Simulation summary

* the gas-phase dissociative ionization e⁻ + Me2NNH2 → CH3NNH2⁺ + CH3 + 2 e⁻, parent molecule: 1,1-dimethylhydrazine: CCSD(T)//ωB97X-D3(BJ) thermochemical threshold energy at 0 K 9.70 eV
* a free-standing (10-10) film of 12 cation layers cut from α (corundum, R-3c) Al2O3, indexed on a 4.8 × 4.8 × 13.0 Å cell, with 3 HCl taken up on each face per 62 Å² cell: LDA on r2SCAN+rVV10 geometries (remark: not checked against measurements) surface energy (mean of both faces, relative to the crystal and free HCl at 0 K) 0.7 J/m2, energy relative to the bulk α (corundum, R-3c) phase and free HCl at 0 K 119.2 meV per cation, energy change from the bare film (per HCl taken up, negative if favorable) -2.374 eV
* clean AlN(10-10), surface N atom (bonded to 4 Al; 0.1 Å below the adsorbate-free surface's top heavy atom) beside reacted NF3 (split into N (on N) and 3 × F (on Al)), coverage 1.08 per nm²: r2SCAN on r2SCAN+rVV10 geometries (remark: other products may be lower) Bader charge of N (ground state) -2.39 e, Bader charge of N (with the core hole, counting its charge) -1.75 e
* the reaction AlH(CH3)F* → AlH(CH3)* + F* on Al-terminated RuAl(100): r2SCAN+rVV10//rev-vdW-DF2 (remark: the same calculation in rev-vdW-DF2 missed its lab check) activation barrier from the adsorbed reactant 1.26 eV, energy of the transition state relative to the gas-phase reactant -1.38 eV
* WN (Pm-3m), interstitial Au: PBEsol on r2SCAN geometries (remark: not checked against measurements) solution energy (against bulk Au) 5.19 eV
* C6H6-covered Si-terminated C49-TiSi2(021) surface (cell axes a < c < b), 1.9 nm² cell: optB88-vdW//rev-vdW-DF2 (remark: not checked against measurements; the surface itself rearranges; at best metastable in rev-vdW-DF2; a forced packing, past saturation) mean adsorption energy per adsorbate (negative if bound) (3.2 per nm²) -0.29 eV
* Si(OH)3⁺ + H + 2e⁻ channel in electron ionization of gaseous SiH(OH)3: CCSD(T)//ωB97X-D3(BJ) (remark: not checked against measurements) thermochemical threshold energy at 0 K 10.85 eV
* amorphous InGaZnO4 (cooled at 270 K/ps), O atom (bonded to 2 In and 2 Ga; 2.67 Å from the defect) at an O vacancy holding two H (charge +2; as one H on metal and a hydroxyl; the missing O was bonded to 2 In and 2 Ga; nearest metals Ga at 1.8 Å, In at 2.0 Å, Ga at 2.4 Å, In at 2.6 Å and In at 3.7 Å): LAK on r2SCAN geometries (remark: such values missed their lab check; a learned potential made the glass) quadrupole coupling C_Q of ¹⁷O 4.18 MHz
* amorphous multicomponent oxide with In, Ga and Zn cations in a mole ratio of 2:1:1, In atom (bonded to 5 O at 2.03 to 2.47 Å), defect-free, quenched sample 1: LAK on r2SCAN geometries (remark: such values missed their lab check, which had only other elements; a learned potential made the glass) quadrupole coupling C_Q of ¹¹⁵In -312 MHz
* EI fragmentation AlI + e⁻ → I⁺ + Al + 2e⁻ in the gas phase: CCSD(T)//ωB97X-D3(BJ) (remark: not checked against measurements) thermochemical threshold energy at 0 K 13.87 eV
* baddeleyite-type hafnium oxide, phosphorus incorporated on the oxygen sublattice (PO), on the O site with 4 Hf neighbours at a mean 2.20 Å, net spin 0 μB at charge +3 and 1 μB at charge +2, in a metastable form at charge +2: r2SCAN (remark: it has rearranged away from the named sites; one charge is never the lowest (negative U); the host also self-traps holes; such values missed their lab check) emission width at 0 K (hole capture at charge +2) 0.50 eV
* amorphous multicomponent oxide with In, Ga and Zn cations in a mole ratio of 3:1:2, O atom (bonded to 3 In; 3.54 Å from the defect) at an O vacancy (charge +2; the missing O was bonded to 1 In, 1 Ga and 2 Zn; nearest metals Zn at 2.0 Å, Zn at 2.3 Å, In at 2.6 Å, Ga at 2.6 Å and In at 3.3 Å): r2SCAN (remark: such values missed their lab check; a learned potential made the glass) quadrupole coupling C_Q of ¹⁷O 4.55 MHz, field-gradient asymmetry η 0.63
* β-Si3N4(0001) terminated with 6.0 NH2 and 6.0 NH groups per nm², reaction Hf-N-H* + SiH2Cl2 → Hf-N-SiH2Cl* + HCl (next cycle's ligand exchange; following N-H* + HfCl4 → N-HfCl3* + HCl and then N-HfCl3* + NH3 → N-HfCl2(NH2)* + HCl and then N-HfCl2(NH2)* + NH3 → N-HfCl(NH2)2* + HCl and then N-HfCl(NH2)2* + NH3 → N-Hf(NH2)3* + HCl; the grafted Hf is bonded to one N and two NH2 of the surface), 1.50 nm² cell: HSE06-D3(BJ)//r2SCAN+rVV10 (remark: not checked against measurements; other bonds change too) reaction energy (from the separated reactants to the separated products) -0.22 eV, reaction energy (from the separated reactants to the adsorbed products, before desorption) -1.30 eV, desorption energy of the gaseous product 1.08 eV
* SiH3(NMe2) adsorbed on TiN(111), with a full layer of O in the places of the next N, coverage 1.08 per nm², intact: vdW-DF2 (remark: an idealized termination; a bond of the surface opens) shortest bond from adsorbate N to surface Ti 2.17 Å
* otherwise bare Si(001)-(2×1), reaction SiH2Cl* → SiHCl* + H* (decomposition of an adsorbed fragment; the group's H moves to a surface Si atom that is three or more bonds from its site, and its Si atom bonds to a surface Si atom that is two bonds from its site) at the two atoms of one dimer (Si-SiH2Cl and Si-Cl), 2.36 nm² cell: transition-state theory on RPBE//r2SCAN+rVV10 (remark: r2SCAN+rVV10 missed its lab check on barriers; a bare dimer is flat rather than buckled in some state; a spin crossing wasn't calculated) log10 of the rate constant of crossing the barrier in s⁻¹ (400 °C) 4.7, log10 of the rate constant of crossing the barrier in s⁻¹ (600 °C) 6.6, log10 of the rate constant of crossing the barrier in s⁻¹ (800 °C) 7.8, log10 of the rate constant of crossing the barrier in s⁻¹ (1000 °C) 8.6
* Mo(CO)6 on fluorinated monoclinic ZrO2(-111) with 18.0 F/nm², coverage 0.75 per nm², intact: HSE06-D3//r2SCAN+rVV10 (remark: not checked against measurements; the surface is metastable, as it has a lower form; a bond of the surface opens) adsorption energy (negative if bound) -0.81 eV
* B2 ScAl (Pm-3m), r2SCAN structure: HSE06 product ρλ of resistivity and mean free path (constant mean free path) 19.6 ×10⁻¹⁶ Ω m²
* dissociation step *MoO(CH3)Cl2 → *MoOCl2 + *CH3 on the (110) facet of Mo: optB88-vdW//rev-vdW-DF2 (remark: the same calculation in rev-vdW-DF2 missed its lab check; a bond is so stretched that an adsorbate may be little more than its pieces; the barrier may be far too high, as the path may not begin at the reactant's lowest pose; further bonds break past the saddle) activation barrier from the adsorbed reactant 0.37 eV
* breakdown of CH3C already adsorbed on Al-terminated Al3Ti(110) into CH3* and adsorbed C: r2SCAN+rVV10//rev-vdW-DF2 (remark: not checked against measurements) reaction energy (each species adsorbed separately) 0.74 eV
* Co-doped (10-11)[1-210] symmetric tilt grain boundary in hcp Ru, substituting for Ru, 2.53 solute atoms per nm²: PBEsol (remark: the functionals differ on the solute's moment) magnetic moment of the Co solute 0.00 μB
* the gas-phase dissociation CrOBr⁻ → CrO + Br⁻: ωB97M-V//ωB97X-D3(BJ) (remark: not checked against measurements) dissociation energy at 0 K 2.45 eV
* layered hexagonal (held flat) AlN with Y on 16.7% of the cation sites, clamped to the wurtzite phase's (0001) plane at -1% biaxial strain, one quasi-random Al40Y8N48 cell: HSE06 on r2SCAN+rVV10 geometries (remark: not checked against measurements) energy relative to the wurtzite film 456.7 meV per formula unit
* solution equilibrium [Hf(OH)6]^2- + C3H4O4 <=> [Hf(C3H2O4)(OH)4]^2- + 2 H2O with water as the solvent, ligand, in any protonation state: malonate: ωB97M-V/SMD//B3LYP-D4 with 12 explicit outer waters (remark: not checked against measurements, and ωB97M-V/SMD's mean absolute error on binding constants is 1.8 log units; a structure keeps a stray imaginary mode) log10 of the equilibrium constant at 25 °C 15.4, standard Gibbs energy of reaction at 25 °C -88.0 kJ/mol
* gas-phase dissociation SnCl(NMe2) → Sn(NMe2) + Cl: PBE0-D3(BJ)//ωB97X-D3(BJ) (remark: not checked against measurements) bond dissociation energy at 0 K 4.11 eV